## a free-standing (112) film of 8 cation layers cut from tetragonal (P42/nmc) Hf0.5Zr0.5O2, indexed on a 3.6 × 3.6 × 5.2 Å cell, Hf and Zr in alternate planes, with 1 × (O added as a peroxide) on each face per 37 Å² cell
r2SCAN+rVV10 results
remark: not checked against measurements
mean bond distance from surface O to its 2 nearest-neighbor cations: 2.02 angstrom
avg. Bader charge of surface O (CN = 2): -1.24 e
mean bond distance from surface O to its 3 nearest-neighbor cations: 2.10 angstrom
avg. Bader charge of surface O (CN = 3): -1.30 e
mean bond length of peroxide O bound to 2 cations (at the surface): 2.21 Å
mean Bader charge of peroxide O bound to 2 cations (at the surface): -0.68 e

## substrate-free ZrO2 film with a thickness of 2 cation layers, cut parallel to the (100) plane of the polar Pca21 crystal, c as the polar axis, uptake of 2 H2O per surface in a 26 Å² cell
r2SCAN+rVV10 results
remark: not checked against measurements
mean bond distance from surface O to its 2 nearest-neighbor cations: 2.01 angstrom
avg. Bader charge of surface O (CN = 2): -1.26 e
mean bond distance from surface O to its 3 nearest-neighbor cations: 2.15 angstrom
avg. Bader charge of surface O (CN = 3): -1.35 e
mean bond distance from surface O to its 4 nearest-neighbor cations: 2.19 angstrom
avg. Bader charge of surface O (CN = 4): -1.33 e

## a free-standing (101) film of 7 cation layers cut from polar orthorhombic (Pca21) HfO2, polar axis c, bare
r2SCAN+rVV10 results
remark: not checked against measurements; it may have no barrier to the lower form; only metastable
mean M–(μ_2-O) bond distance on the face with negative bound charge: 1.98 angstrom
average Bader charge of O bonded to 2 cations at the negative polar face: -1.24 e
mean M–(μ_3-O) bond distance on the face with negative bound charge: 2.12 angstrom
average Bader charge of O bonded to 3 cations at the negative polar face: -1.31 e

## a free-standing (100) film of 6 cation layers cut from brookite (Pbca) TiO2, indexed on a 9.2 × 5.4 × 5.1 Å cell, with 3 H2O taken up on each face per 28 Å² cell
r2SCAN+rVV10 results
remark: not checked against measurements
mean bond distance from surface O to its 2 nearest-neighbor cations: 1.89 angstrom
avg. Bader charge of surface O (CN = 2): -1.16 e
mean bond distance from surface O to its 3 nearest-neighbor cations: 1.93 angstrom
avg. Bader charge of surface O (CN = 3): -1.16 e
average QTAIM charge of surface H2O without cation coordination: 0.02 e
average M–H2O bond length for surface H2O coordinated to 1 cation: 2.14 angstrom